Calculated properties

When ZrN [No. 194] (under +0.8% of biaxial strain in the (0001) plane) is calculated with DFT (LDA), the electronic density of states near the Fermi level (within about 0.4 eV) is 0.256 states/eV per atom.
We ran DFT-PBE on the (001) surface of α-cristobalite GeO2 [P41212] (5.5 Å film) and found that its ionization potential (IP) is 8.14 eV.
In experiments on FeSe (P4/nmm), the formation enthalpy is -75.3 kJ/mol, or -0.39 eV/atom (298 K). When FeSe [P4/nmm] is calculated with rev-vdW-DF2 (remark: doubtful), the enthalpy of formation is -0.28 eV/atom.
When a (11-20)-oriented Ti4CN3 surface [No. 166] (6.0 Å film) is calculated with DFT-PBEsol, the calculated E_gap is 0.00 eV.